MACE-MPA-0 (machine-learned potential) gives LiIr2Zr (No. 123) a lowest optical phonon at the zone centre (negative if imaginary) of 85.20 cm⁻¹.
DFT-r2SCAN predicts that GaIn3AsSb3 (No. 160) has a lowest optical phonon at the zone centre (negative if imaginary) of 30.72 cm⁻¹.
DFT-PBEsol predicts that Ga2AsSb (No. 115) has a lowest optical phonon at the zone centre (negative if imaginary) of 45.14 cm⁻¹, a mean lattice thermal conductivity at 300 K of 17.23 W/(m K), a lattice thermal conductivity across the c axis at 300 K of 18.10 W/(m K), a lattice thermal conductivity along the c axis at 300 K of 15.49 W/(m K) and a mean lattice thermal conductivity at 300 K with a single isotope of each element of 17.52 W/(m K).
DFT-PBEsol predicts that Ga2In4P3As3 (No. 25) has a lowest optical phonon at the zone centre (negative if imaginary) of 40.92 cm⁻¹, a mean lattice thermal conductivity at 300 K of 14.95 W/(m K) and a mean lattice thermal conductivity at 300 K with a single isotope of each element of 15.06 W/(m K).